Simulation summary

| Compound | Symmetry | Case | Functional | Result |
|---|---|---|---|---|
| Co6VGe | P4/mmm | -1.5% (001) biaxial strain | BLYP | DOS near E_F (about ±0.2 eV) 1.143 states/eV per atom; degree of spin polarisation around E_F -58.25 %; maximum spin magnetic moment on a single atom 1.430 μ_B |
| SrZrTi2O7 | C2 | - | HSE06 | mean atomic volume 14.7 Å³ per atom |
| Ni5Mn | P-62m | -2.25% (0001) biaxial strain | mBEEF | DOS near E_F (about ±0.2 eV) 0.765 states/eV per atom; degree of spin polarisation around E_F -60.65 %; maximum spin magnetic moment on a single atom 3.530 μ_B |
| TiMo5Ge2 | P-4m2 | at 8 GPa | r²SCAN | (V − V_0)/V_0 -3.144 % |